Q: What does DFT (r2SCAN) give for monoclinic As$_3$Ca$_2$Cd$_2$ (C2/m)?
A: The hole eff. mass (b direction) is 0.15 m0, the hole mass 11° off the c-axis is 0.70 m0 and the hole eff. mass (11° from bc-plane normal) is 2.9 m0.

Task: estimate the r2SCAN+rVV10 result for triclinic KRbS$_2$SeSn (P$\bar{1}$).
Answer: bulk modulus B 18 GPa

Task: estimate the DFT (r2SCAN) result for Au8Zn2Ge (Cm).
Answer: partial DOS of Au 5d states at E$_F$ per eV and Au atom 0.072, partial DOS of Zn 3d states at E$_F$ per eV and Zn atom 0.005, partial DOS of Ge 4s states at E$_F$ per eV and Ge atom 0.089 and partial DOS of Ge 4p states at E$_F$ per eV and Ge atom 0.47

Task: estimate the DFT (r2SCAN) result for hexagonal Au$_3$Cu$_3$Mn (P6$_3$/m).
Answer: Mn-site μ$_{spin}$ magnitude (incl. SOC) 4.13 μB

Task: estimate the DFT (r2SCAN) result for orthorhombic CaInNi (Pnma).
Answer: partial DOS of Ca 3d states at E$_F$ per eV and Ca atom 0.30, partial DOS of Ni 3d states at E$_F$ per eV and Ni atom 0.56, partial DOS of In 5s states at E$_F$ per eV and In atom 0.051 and partial DOS of In 5p states at E$_F$ per eV and In atom 0.58

Q: What does r2SCAN+rVV10 give for CoPaTe2 (P1)?
A: The calculated minimum direct energy gap is 0.69 eV and the calculated band gap with SOC is 0.35 eV.

Task: estimate the DFT (r2SCAN) result for YPd5Ga2 (I4/mmm).
Answer: partial DOS of Y 4d states at E$_F$ per eV and Y atom 0.24, partial DOS of Pd 4d states at E$_F$ per eV and Pd atom 0.15, partial DOS of Ga 4s states at E$_F$ per eV and Ga atom 0.033 and partial DOS of Ga 4p states at E$_F$ per eV and Ga atom 0.26

Q: What does r2SCAN+rVV10 give for triclinic Ga$_2$NiTe$_4$ (P1)?
A: The unscreened plasma frequency is 0.81 eV, the √⟨v_F²⟩ is 2.73 ×10⁵ m/s, the ρλ is 230 ×10⁻¹⁶ Ω m², the ω$_p$,min is 0.32 eV, the plasma frequency along the direction where it is highest is 1.17 eV and the ρ$_{0λ}$ along the best axis is 127 ×10⁻¹⁶ Ω m².